DFT results

DFT (r2SCAN) run on TiTaZn4 (Pmmm, orthorhombic) finished: mean net atomic charge of Ti from Bader analysis = 1.20 e, mean net atomic charge of Ta from Bader analysis = 0.83 e, mean net atomic charge of Zn from Bader analysis = -0.51 e
DFT (r2SCAN) run on ScPd6Au (P4/mmm) finished: mean net atomic charge of Sc from Bader analysis = 1.67 e, mean net atomic charge of Pd from Bader analysis = -0.25 e, mean net atomic charge of Au from Bader analysis = -0.19 e
DFT (r2SCAN) run on KOs(PO4)2 (R-3) finished: mean net atomic charge of K from Bader analysis = 0.91 e, mean net atomic charge of Os from Bader analysis = 2.54 e, mean net atomic charge of P from Bader analysis = 3.87 e, mean net atomic charge of O from Bader analysis = -1.40 e
r2SCAN+rVV10 run on Pa3Sb4 (I-43d, cubic) finished: mean net atomic charge of Pa from Bader analysis = 1.55 e, mean net atomic charge of Sb from Bader analysis = -1.16 e
DFT (r2SCAN) run on SrCuAuSn2 (I-4m2, tetragonal) finished: mean net atomic charge of Sr from Bader analysis = 1.42 e, mean net atomic charge of Cu from Bader analysis = -0.20 e, mean net atomic charge of Au from Bader analysis = -0.96 e, mean net atomic charge of Sn from Bader analysis = -0.13 e
r2SCAN+U+rVV10 run on Rb4CoBr6 (Cc, monoclinic) finished: mean net atomic charge of Rb from Bader analysis = 0.85 e, mean net atomic charge of Co from Bader analysis = 1.07 e, mean net atomic charge of Br from Bader analysis = -0.74 e
r2SCAN+rVV10 run on Ba4RhAgZn2 (P-6m2, hexagonal) finished: mean net atomic charge of Ba from Bader analysis = 0.79 e, mean net atomic charge of Rh from Bader analysis = -1.35 e, mean net atomic charge of Ag from Bader analysis = -0.98 e, mean net atomic charge of Zn from Bader analysis = -0.41 e
DFT (r2SCAN) run on Ba4Ag2O (P2_1/m, monoclinic) finished: mean net atomic charge of Ba from Bader analysis = 1.12 e, mean net atomic charge of Ag from Bader analysis = -1.50 e, mean net atomic charge of O from Bader analysis = -1.47 e
DFT (r2SCAN) run on BaMgHgF6 (Imma, orthorhombic) finished: mean net atomic charge of Ba from Bader analysis = 1.75 e, mean net atomic charge of Mg from Bader analysis = 1.79 e, mean net atomic charge of Hg from Bader analysis = 1.34 e, mean net atomic charge of F from Bader analysis = -0.81 e
DFT (r2SCAN) run on La3AgZn2 (P4/mmm) finished: mean net atomic charge of La from Bader analysis = 1.16 e, mean net atomic charge of Ag from Bader analysis = -1.22 e, mean net atomic charge of Zn from Bader analysis = -1.13 e
r2SCAN+rVV10 run on InHfTe2 (P-3m1, trigonal) finished: mean net atomic charge of In from Bader analysis = 0.43 e, mean net atomic charge of Hf from Bader analysis = 1.69 e, mean net atomic charge of Te from Bader analysis = -1.06 e
DFT (r2SCAN) run on Y2Au3Al4Sn (P-4m2, tetragonal) finished: mean net atomic charge of Y from Bader analysis = 1.72 e, mean net atomic charge of Au from Bader analysis = -2.89 e, mean net atomic charge of Al from Bader analysis = 1.55 e, mean net atomic charge of Sn from Bader analysis = -1.00 e
DFT (r2SCAN) run on Hf6NiIr5 (Immm, orthorhombic) finished: mean net atomic charge of Hf from Bader analysis = 1.72 e, mean net atomic charge of Ni from Bader analysis = -1.09 e, mean net atomic charge of Ir from Bader analysis = -1.84 e
r2SCAN+U run on NaCu3F6 (Cmmm, orthorhombic) finished: mean net atomic charge of Na from Bader analysis = 0.92 e, mean net atomic charge of Cu from Bader analysis = 1.21 e, mean net atomic charge of F from Bader analysis = -0.76 e
DFT (r2SCAN) run on K5Cd3F12 (P-62m, hexagonal) finished: mean net atomic charge of K from Bader analysis = 0.89 e, mean net atomic charge of Cd from Bader analysis = 1.53 e, mean net atomic charge of F from Bader analysis = -0.75 e
DFT (r2SCAN) run on Sc2PdZn3 (Fmmm, orthorhombic) finished: mean net atomic charge of Sc from Bader analysis = 1.54 e, mean net atomic charge of Pd from Bader analysis = -1.36 e, mean net atomic charge of Zn from Bader analysis = -0.58 e